Computed values

HfZrO4 (Pc), F on O's site next to Ti on Hf's site, polar orthorhombic phase, Hf and Zr in alternate (001) planes, charge -1, spin 1, on the O site with 2 Hf and 1 Zr at a mean 2.11 Å, about C1 symmetry; HSE06; net unpaired spin on all fluorine atoms combined 0.03 electrons; net unpaired spin on all hafnium atoms combined 0.02 electrons; net unpaired spin on all oxygen atoms combined 0.22 electrons; net unpaired spin on all titanium atoms combined 1.65 electrons; net unpaired spin on all zirconium atoms combined 0.07 electrons
gallium nitride, Zn on the Ga site next to F on the N site, charge state 0, total spin 1/2, approximate point group C1; DD-PBE0 on HSE06 geometries (remark: this charge is never the stable one); net unpaired spin on all fluorine atoms combined 0.13 electrons; net unpaired spin on all gallium atoms combined 0.49 electrons; net unpaired spin on all nitrogen atoms combined 0.35 electrons; net unpaired spin on all zinc atoms combined 0.03 electrons
bixbyite indium(III) oxide, F interstitial next to Hf on the In site, q = +1, S = 1/2, 6-fold coordinated In site with a mean O–In distance of 2.19 Å, approximate C1 symmetry; DD-PBE0 on HSE06 geometries (remark: a lower, rearranged state exists); net unpaired spin on all fluorine atoms combined 0.07 electrons; net unpaired spin on all hafnium atoms combined -0.01 electrons; net unpaired spin on all indium atoms combined -0.01 electrons; net unpaired spin on all oxygen atoms combined 0.95 electrons
alpha-quartz germania (P3121), O monovacancy next to F on the O site, charge state 0, total spin 1/2, approximate point group C1; r2SCAN on HSE06 geometries (remark: this charge is never the stable one); net unpaired spin on all fluorine atoms combined 0.01 electrons; net unpaired spin on all germanium atoms combined 0.60 electrons; net unpaired spin on all oxygen atoms combined 0.39 electrons
monoclinic HfO2 (P21/c), F on O's site next to In on Hf's site, charge +1, spin 1/2, on the O site with 3 Hf at a mean 2.08 Å, about C1 symmetry; HSE06; net unpaired spin on all fluorine atoms combined 0.00 electrons; net unpaired spin on all hafnium atoms combined -0.03 electrons; net unpaired spin on all indium atoms combined 0.00 electrons; net unpaired spin on all oxygen atoms combined 1.03 electrons
zircon (ZrSiO4), F on the O site next to F on the O site, charge state +1, total spin 1/2, approximate point group C2; DD-PBE0 on HSE06 geometries (remark: this charge is never the stable one); net unpaired spin on all fluorine atoms combined 0.08 electrons; net unpaired spin on all oxygen atoms combined 0.15 electrons; net unpaired spin on all silicon atoms combined 0.01 electrons; net unpaired spin on all zirconium atoms combined 0.76 electrons
monoclinic zirconium dioxide, N on the O site next to F on the O site, S = 1/2 center of charge +1 and roughly C1 symmetry, on one O site coordinated by 3 Zr at 2.09 Å on average and another by 3 Zr at 2.09 Å on average; PBEsol on HSE06 geometries (remark: this charge is never the stable one); net unpaired spin on all fluorine atoms combined 0.00 electrons; net unpaired spin on all nitrogen atoms combined 0.77 electrons; net unpaired spin on all oxygen atoms combined 0.23 electrons; net unpaired spin on all zirconium atoms combined 0.00 electrons